Simulation summary

Calculations on B<sub>2</sub>CoTi<sub>2</sub> (Cmmm, No. 65) with r2SCAN with spin–orbit coupling yield a magnetocrystalline anisotropy constant of 0.054 MJ/m³, an anisotropy energy E<sub>ani</sub> of 0.018 meV per magnetic atom, a magnetic anisotropy field H<sub>K</sub> of 0.54 T, a κ (magnetic hardness) of 1.04 and an upper limit of the energy product of 12 kJ/m³.
With r2SCAN with spin–orbit coupling, we obtain for Mn<sub>3</sub>PtRh<sub>2</sub> (P-3m1, No. 164) a magnetocrystalline anisotropy constant of -2.09 MJ/m³ and an anisotropy energy E<sub>ani</sub> of -0.37 meV per magnetic atom.
Calculations on CoPZr<sub>2</sub> (Amm2, No. 38) with r2SCAN with spin–orbit coupling yield a magnetocrystalline anisotropy constant of 0.44 MJ/m³ and an anisotropy energy E<sub>ani</sub> of 0.19 meV per magnetic atom.
With r2SCAN with spin–orbit coupling, we obtain for BFeH<sub>5</sub>NO<sub>9</sub>P<sub>2</sub> (P2<sub>1</sub>/c, No. 14) a magnetocrystalline anisotropy constant of 0.019 MJ/m³ and an anisotropy energy E<sub>ani</sub> of 0.022 meV per magnetic atom.
Calculations on F<sub>4</sub>RbV (Cmmm, No. 65) with r2SCAN with spin–orbit coupling yield a magnetocrystalline anisotropy constant of 0.046 MJ/m³ and an anisotropy energy E<sub>ani</sub> of 0.028 meV per magnetic atom.
Calculations on Co<sub>4</sub>Fe<sub>3</sub>Ge (P4/mmm, No. 123) with r2SCAN with spin–orbit coupling yield a magnetocrystalline anisotropy constant of -0.090 MJ/m³ and an anisotropy energy E<sub>ani</sub> of -0.0074 meV per magnetic atom.
Calculations on Ca<sub>2</sub>CrF<sub>8</sub> (P-1, No. 2) with r2SCAN with spin–orbit coupling yield a magnetocrystalline anisotropy constant of 0.14 MJ/m³ and an anisotropy energy E<sub>ani</sub> of 0.13 meV per magnetic atom.
With r2SCAN with spin–orbit coupling, we obtain for FeMo<sub>2</sub>Ti<sub>8</sub> (C2/m, No. 12) a magnetocrystalline anisotropy constant of 0.056 MJ/m³, an anisotropy energy E<sub>ani</sub> of 0.021 meV per magnetic atom, a magnetic anisotropy field H<sub>K</sub> of 0.65 T, a κ (magnetic hardness) of 1.24 and an upper limit of the energy product of 9 kJ/m³.
With r2SCAN with spin–orbit coupling, we obtain for Cr<sub>3</sub>S<sub>6</sub>Tl<sub>2</sub> (C2/m, No. 12) a magnetocrystalline anisotropy constant of 0.0077 MJ/m³ and an anisotropy energy E<sub>ani</sub> of 0.0037 meV per magnetic atom.
With r2SCAN with spin–orbit coupling, we obtain for FeNb<sub>6</sub>V (I4/mmm, No. 139) a magnetocrystalline anisotropy constant of 0.21 MJ/m³ and an anisotropy energy E<sub>ani</sub> of 0.087 meV per magnetic atom.
With r2SCAN with spin–orbit coupling, we obtain for FeTi<sub>2</sub>V (P4/mmm, No. 123) a magnetocrystalline anisotropy constant of 0.15 MJ/m³ and an anisotropy energy E<sub>ani</sub> of 0.054 meV per magnetic atom.
With r2SCAN with spin–orbit coupling, we obtain for CoFe<sub>2</sub> (Cmcm, No. 63) a magnetocrystalline anisotropy constant of 0.012 MJ/m³ and an anisotropy energy E<sub>ani</sub> of 0.0009 meV per magnetic atom.
Calculations on Fe3Pd4Pt (Pmma) with r2SCAN with spin–orbit coupling yield a magnetocrystalline anisotropy constant of 0.14 MJ/m³, an anisotropy energy E<sub>ani</sub> of 0.032 meV per magnetic atom, a magnetic anisotropy field H<sub>K</sub> of 0.30 T, a κ (magnetic hardness) of 0.36 and an upper limit of the energy product of 205 kJ/m³.
With r2SCAN with spin–orbit coupling, we obtain for Ti<sub>2</sub>Zn<sub>9</sub>Zr (R-3m, No. 166) a magnetocrystalline anisotropy constant of -0.050 MJ/m³ and an anisotropy energy E<sub>ani</sub> of -0.028 meV per magnetic atom.
With r2SCAN with spin–orbit coupling, we obtain for FeIn<sub>4</sub>Mg (Pmma, No. 51) a magnetocrystalline anisotropy constant of 0.099 MJ/m³ and an anisotropy energy E<sub>ani</sub> of 0.081 meV per magnetic atom.
Calculations on Au<sub>2</sub>TaV<sub>2</sub> (I4/mmm, No. 139) with r2SCAN with spin–orbit coupling yield a magnetocrystalline anisotropy constant of 2.32 MJ/m³ and an anisotropy energy E<sub>ani</sub> of 0.59 meV per magnetic atom.